{"compound": "monoclinic gallia", "system": "Li–F defect pair (Li(Ga)–F(O)), charge +2, spin 3/2, on the Ga site with 4 O at a mean 1.84 Å and the O site with 4 Ga at a mean 2.01 Å, about Cs symmetry, nucleus: Ga with 4 O at 1.82 to 1.89 Å, 3.55 Å from the atom with the most spin, mean of 2 alike", "method": "DD-PBE0 on HSE06 geometries", "remark": "the ground state is unsure", "CQ(⁶⁹Ga) [MHz]": 25.7, "local spin population from Voronoi analysis [electrons]": -0.006}
{"compound": "wurtzite GaN", "space_group": "P63mc", "system": "F on N's site next to Mn on Ga's site, charge -1, spin 5/2, about C1 symmetry, nucleus: Ga with 3 N at 1.96 to 2.03 Å and 1 F at 2.13 Å, 3.17 Å from the atom with the most spin", "method": "r2SCAN on HSE06 geometries", "CQ(⁶⁹Ga) [MHz]": 24.4, "local spin population from Voronoi analysis [electrons]": 0.038}
{"compound": "indium gallium zinc oxide (InGaZnO4)", "space_group": "P2/m, monoclinic", "system": "N–N defect pair (N(O)–N(O)), Ga and Zn ordered in rows, charge +1, spin 1/2, on the O site with 2 Ga and 2 Zn at a mean 1.99 Å and the O site with 2 Ga and 2 Zn at a mean 1.99 Å, about C2h symmetry, nucleus: Ga with 3 O at 1.80 to 1.87 Å and 1 N at 1.85 Å, 1.85 Å from the atom with the most spin, mean of 2 alike", "method": "PBEsol on HSE06 geometries", "CQ(⁶⁹Ga) [MHz]": -22.2, "local spin population from Voronoi analysis [electrons]": 0.005}
{"compound": "aluminium nitride (AlN)", "system": "Ge–Ga defect pair (Ge(Al)–Ga(Al)), charge 0, spin 1/2, about Cs symmetry, nucleus: Ga with 4 N at 1.93 to 1.98 Å, part of the defect, 3.21 Å from the atom with the most spin", "method": "PBEsol on HSE06 geometries", "remark": "this charge is never the stable one", "CQ(⁶⁹Ga) [MHz]": 9.66, "local spin population from Voronoi analysis [electrons]": 0.002}
{"compound": "hafnium zirconate (HfZrO4)", "space_group": "Pc, monoclinic", "system": "Ta–Ga defect pair (Ta(Hf)–Ga(Hf)), polar orthorhombic phase, Hf and Zr in alternate (001) planes, charge +1, spin 1/2, about C1 symmetry, nucleus: Ga with 6 O at 1.97 to 2.05 Å, part of the defect, 2.02 Å from the atom with the most spin", "method": "PBEsol on HSE06 geometries", "remark": "a lower, rearranged state exists", "CQ(⁶⁹Ga) [MHz]": 11.3, "local spin population from Voronoi analysis [electrons]": -0.007}
{"compound": "sapphire (aluminium oxide)", "system": "Ga–Ca defect pair (Ga(Al)–Ca(Al)), charge 0, spin 1/2, about C1 symmetry, nucleus: Ga with 5 O at 1.84 to 2.10 Å, part of the defect, 2.3 Å from the atom with the most spin", "method": "r2SCAN on HSE06 geometries", "CQ(⁶⁹Ga) [MHz]": 22.6, "local spin population from Voronoi analysis [electrons]": -0.005}